Simulation summary

r2SCAN meta-GGA gives Ga4InP4As [Cm] an E_f of -0.47 eV atom⁻¹.
GGA-PBEsol predicts that Sc6Hf3TiN8 [Cm] has an E_f of -1.82 eV atom⁻¹.